Computed values

r2SCAN+rVV10 gives NbWMoSe6 (space group P3m1) a volume of 21.1 Å³/atom.
RPA@r2SCAN gives cubic Li3Zn (space group No. 225) (remark: doubtful: it includes the strain energy of another functional's geometry) an energy of formation of -0.07 eV/atom.
r2SCAN+rVV10 predicts that V2CrRh5 (space group Amm2) (Amm2 order with 50% unlike pairs) has a volume of 13.1 Å³/atom.
HSE gives Ti6AlGa2N3 (space group C2/m) a density of states within about 0.4 eV of the Fermi level of 0.303 states/eV per atom.